## Al2PAs [P3m1], neutral Al vacancy (next to 3 As and 1 P), 36-atom cell
DFT-PBE results
net spin magnetization integrated over the cell: 1.074 μB
maximum local spin moment: 0.165 μB

## m-zirconium dioxide(001) surface, 7.8 Å film
DFT-PBEsol results
ionization potential: 7.16 eV

## YHO2 [Pmn21]
DFT-PBE results
volume: 11.7 A^3/atom

## Ni8CoFe3 [Pmmm], point defect Au_Ni (site 2 of 5), 6.25% Au
DFT-PBE results
a-axis length: 3.561 Å
unit cell dimension b: 3.626 Å
unit-cell edge length c: 10.62 Å
average bond length at the dopant site (12 nearest neighbors): 2.579 Å
ΔV_atom/V_atom: 3.090 %

## Nb2W [Fmmm]
PET-MAD-S 1.6 (machine-learned potential) results
formation enthalpy: -0.04 eV/atom

## titanium monosilicide (TiSi) [Cmmm], (100)-oriented surface, 9.0 Å film
DFT-r2SCAN results
D(E) averaged from about 0.2 eV below to about 0.2 eV above E_F: 0.737 states/eV per atom

## wurtzite zinc(II) selenide [P63mc], point defect Zn_i×, 36-atom cell, Se-rich
SevenNet-0 (machine-learned potential) results
defect formation energy: 2.93 eV

## Ti2AgLi [P4mm], Hf substituting for Ti (next to 4 Li and 8 Ti), 6.25% Hf
DFT-PBE results
D(E) averaged from about 0.4 eV below to about 0.4 eV above E_F: 0.609 states/eV per atom

## In2GaAsP2 [Cc]
DFT-PBEsol results
volume: 24.3 A^3/atom

## Hf2Ti3NbN6 [C2/m], C substituting for N (next to 3 Hf and 3 Ti), 16.7% C
DFT-PBEsol results
D(E) averaged from about 0.4 eV below to about 0.4 eV above E_F: 0.365 states/eV per atom

## Y3Sc2GaN6 [P2/m]
DFT-r2SCAN results
a-axis length: 5.810 Å
unit cell dimension b: 3.300 Å
unit-cell edge length c: 8.146 Å
calculated density: 5.428 g cm⁻³
mean distance to the closest neighbouring atom: 2.249 Å
average distance from Ga to its 6 nearest neighbors: 2.358 Å

## ZnHgS2 [P63mc], point defect Cl_S (next to 1 Hg and 3 Zn), 1 in 16
DFT-r2SCAN results
computed largest energy gap near the Fermi level: 0.700 eV
computed HOMO-LUMO gap: 0.000 eV

## TiZrGe2Si2(110) surface [F222], 6.6 Å film
DFT-PBE results
E_vac − E_F: 4.55 eV

## NiAs-type CrSb [P63/mmc], (11-20) surface, 4.0 Å film
PET-OMat-S (machine-learned potential) results
surface energy: 0.73 J m-2

## carbon (C) [R-3], (10-11)-oriented surface, 10.3 Å film, hydrogen-capped
HSE06@PBE results
computed band-gap energy: 3.80 eV
lab value: C (diamond, Fd-3m): band gap 5.47 eV (undoped)

## Si5Ge3Sn2 [R3m]
GFN1-xTB (tight binding) results
arithmetic mean of the Voigt and Reuss shear moduli: 25.78 GPa
Young's modulus E in the Hill approximation: 68.79 GPa
C11: 100.9 GPa
C12: 58.74 GPa
C13: 41.75 GPa
C33: 138.5 GPa